First-principles data

| compound | symmetry | case | functional | remark | result |
|---|---|---|---|---|---|
| bare Mo(110) surface | - | one impact of a neutral 50 eV Ar atom, projectile launched 55° from the normal, aimed to miss one top-layer molybdenum atom by 1.28 Å and another by 1.59 Å, 0 K substrate | r²SCAN molecular dynamics | one trajectory, not a mean | max. Ar depth relative to the highest host atom (positive below, negative above) -1.40 Å; closest approach d_min of the incident particle to any Mo atom 1.63 Å; energy of the most energetic Mo recoil in the target 5.96 eV |
| amorphous HfO₂ film on amorphous In₂O₃ | - | O vacancy with 2 N in place of 2 O beside it (charge +5; spin moment 1 μB; 0.7 Å into the amorphous In2O3 from the interface; nearest its centre are Hf at 1.1 Å, O at 1.2 Å and N at 2.1 Å) in a stack | PBEsol on HSE06 geometries | atoms' shifts narrowly missed their lab check; one small model of the interface; includes a wider rearrangement of the stack; an unsure alignment; atoms move off their sites; the defect has rebonded away from its first site | defect-induced initial-state ΔEB(In 3d) for one atom at a distance of 2.8 Å from the defect center 0.94 eV; defect-induced initial-state In 3d binding-energy shift averaged over 2 atoms 2.9 Å from the defect center 0.55 eV; defect-induced initial-state ΔEB(In 3d) for one atom at a distance of 3.2 Å from the defect center -0.24 eV; defect-induced initial-state ΔEB(Hf 4f) for one atom at a distance of 3.6 Å from the defect center 0.25 eV; defect-induced initial-state ΔEB(O 1s) for one atom at a distance of 3.7 Å from the defect center 0.44 eV; initial-state O 1s core-electron binding energy shift (ΔCEBE) induced by the defect on one atom lying 3.9 Å from its centre, the lower in value of 2 classes at that radius 0.49 eV |
| reaction Rh(acac)(cod)* → Rh(cod)* + acac* on Rh(211) precovered with 5.6 CH3 per nm² | - | 1.78 nm² cell, acac: acetylacetonate, cod: 1,5-cyclooctadiene | harmonic transition-state theory on RPBE//rev-vdW-DF2 | the barrier may be too high, as the path starts above the reactants' lowest state; DFT didn't follow the whole path; may be too fast, as any rise to the separated fragments isn't counted; the reactant is unbound in this method, so this means little | log10 k_fwd (s⁻¹) at 200 °C 13.0; log10 k_fwd (s⁻¹) at 300 °C 13.1; log10 k_fwd (s⁻¹) at 400 °C 13.1 |
| amorphous In-Ga mixed oxide with a molar In-to-Ga ratio of 1:2 | - | Ga atom (bonded to 5 O; 3.93 Å from the defect) at interstitial H (charge -1; as a hydroxyl; nearest metals Ga at 2.4 Å, Ga at 2.5 Å, Ga at 2.8 Å, In at 2.9 Å and In at 3.2 Å) | LAK on r²SCAN geometries | such values missed their lab check; a learned potential made the glass; metals trap two of the electrons, and in HSE06 such forms are almost never as stable as charge +1; includes a lasting rearrangement of the glass | nuclear quadrupole coupling constant C_Q of ⁷¹Ga 9.8 MHz |
| 2H-MoTe₂:S (P63/mmc, [S] = 5.4×10²⁰ cm⁻³, 2.08% of Te sites) | - | bulk layered host at its undoped r2SCAN+rVV10 lattice constants, regularly spaced neutral dopants, without spin-orbit effects | TASK on r²SCAN+rVV10 geometries | not checked against measurements | Ec(K) − E_CBM in the undoped host 0.027 eV; change upon doping in the energy offset of the K conduction valley from the CBM -0.021 eV; K valley depth below the valence band maximum (undoped host) 0.038 eV; doped-minus-undoped depth of the valence valley at K below the valence band edge 0.034 eV |
| polar orthorhombic (Pca21) Hf₀.₇₅Zr₀.₂₅O₂ with Ge on 6.25% of the cation sites | - | unstressed, one Hf₂₃Zr₇Ge₂O₆₄ SQS, uniform polarization inversion, polar → tetragonal → reversed polar | r²SCAN+rVV10 | - | volume per cation site (TS) 33.41 Å3; theoretical Eg (at the transition state) 4.66 eV |
| 3C-SiC (F-43m) with O on 1.56% of the Si sites (7.6×10²⁰ cm⁻³) | - | periodic array of neutral dopants, at the undoped r2SCAN lattice, site symmetry mm2 | r²SCAN | not checked against measurements | average O nearest-neighbor distance 2.007 Å; shortest O nearest-neighbor distance 1.554 Å; maximum nearest-neighbour distance of O 2.460 Å; displacement of the O atom from its ideal lattice site 0.47 Å; supercell magnetic moment per dopant atom 2 μ_B; average first-shell distance around the replaced atom in the undoped lattice 1.887 Å |
| beta-Ga2O3 | C2/m | W on Ga's site, octahedral Ga site, charge +2, 1 unpaired electron, no free-carrier scattering, 1e20 defects/cm³ | r²SCAN + T-matrix and Boltzmann transport | this method missed its lab check on dopants that give free carriers; the defect's scattering is probably a little low; leaves out scattering by the defect's spin or reorientation | average phonon-defect scattering rate at 1.5 THz due to force-constant changes only 1.5 ns⁻¹; average phonon-defect scattering rate at 2 THz due to force-constant changes only 9.4 ns⁻¹; average phonon-defect scattering rate at 3 THz due to force-constant changes only 79 ns⁻¹; average phonon-defect scattering rate at 4 THz due to force-constant changes only 67 ns⁻¹; average phonon-defect scattering rate at 6 THz due to force-constant changes only 64 ns⁻¹ |